Within LAK, HfRu₂NbO₈ in P2/m is found to have a D(E) averaged from about 0.4 eV below to about 0.4 eV above EF of 0.340 states/eV per atom.

TiTa₂Nb₃N₆ in Cm (+2.25% shear strain between [001] and [010]) was studied in WC, where its D(E) averaged from about 0.4 eV below to about 0.4 eV above EF equals 0.354 states/eV per atom.